DFT results

low-density a-InGaZnO₄ (ρ = 5.24 g/cm³), O atom (bonded to 1 In, 1 Ga and 1 Zn at 1.83 to 2.30 Å), non-defective cell, melt-quench realization 5
functional: r2SCAN with semicore states
remark: such values missed their lab check; a learned potential made the glass
oxygen-17 quadrupolar coupling C_Q: 4.46 MHz